HgSnS2 [P-6m2] by B3LYP => theoretical band-gap energy 1.10 eV
PtRb2C2 [P-3m1] by HSE06@PBE => theoretical band-gap energy 1.85 eV
γ-InSe [R3m], +3% uniaxial strain along [0001] by PBE+D3(BJ) => cell length a 4.022 angstrom, unit-cell parameter c 25.65 angstrom, mass density 5.372 g/cm^3, mean distance to the closest neighbouring atom 2.661 angstrom, shortest Se nearest-neighbour distance 2.661 angstrom, longest Se bond length in the first coordination shell 2.662 angstrom [measured: unstrained InSe (rhombohedral, R3m): density 5.53 g/cm³; unstrained InSe (γ, R3m): a = 4.001 Å (single crystal)]
Ti3GeO8 [P3m1], +2% biaxial strain in the (11-20) plane by PBEsol (remark: doubtful) => mh* (harmonic average over directions) 1.375 m_0
BiScLi2S4 [C2/m] by LDA (remark: doubtful: it includes the strain energy of another functional's geometry) => formation energy from the elements -1.37 eV/atom
Al2AsP [P-4m2], -1.5% [001] uniaxial strain by GLLB-SC => theoretical band-gap energy 2.19 eV
La2KRbS4 [C2/m] by PBE => cell volume per atom 30.4 A^3/atom
CuPt-ordered InGaP2 [R3m], -3.6% biaxial strain in the (10-10) plane by GW (G0W0@PBE) => theoretical band-gap energy 1.17 eV [measured: unstrained Ga0.5In0.5P (CuPt-ordered, R3m): band gap 1.85 eV (298 K, ordered alloy, smallest gap observed)]
Sn2SSe [R-3m], (11-20)-plane biaxial strain: -1.5% by PBEsol (remark: without LO-TO splitting) => top zone-centre optical mode 189 cm⁻¹
LaYGeI2, sheet, -1.5% biaxial strain in its plane by r2SCAN => electron effective mass 0.27 m_0
MoTaS4, atomically thin sheet, uniaxial strain of +0.5% in the sheet plane, transverse to the shortest primitive vector by PBEsol => cell length a 3.228 angstrom, unit-cell edge length b 5.635 angstrom, mean distance to the closest neighbouring atom 2.415 angstrom, out-of-plane distance between the outermost atoms 3.110 angstrom, shortest S nearest-neighbour distance 2.409 angstrom, longest S bond length in the first coordination shell 2.454 angstrom
SnGeO2 [P4/nmm], (001)-plane biaxial strain: +1.6% by HSE06@PBE => theoretical band-gap energy 1.74 eV
Sr2NaO6I [Fm-3m] by MACE-MPA-0 (machine-learned potential) => formation energy from the elements -1.95 eV/atom
B2 AlRu [Pm-3m] by PBEsol => density of states N(E) averaged over approximately EF ± 0.2 eV 0.809 states/eV per atom, average Fermi velocity 5.494 10⁵ m/s
Al2Ga3P4As [Cm], +2% [001] uniaxial strain by GLLB-SC => mh* (harmonic average over directions) 0.295 m_0
NiCoSi4 [P4/mmm], -3.6% biaxial strain in (001), no Poisson relaxation by revPBE => density of states N(E) averaged over approximately EF ± 0.2 eV 0.171 states/eV per atom, energy relative to the unstrained structure 41.94 meV/atom, direction-averaged in-plane stress σip (positive for tension) -15.56 GPa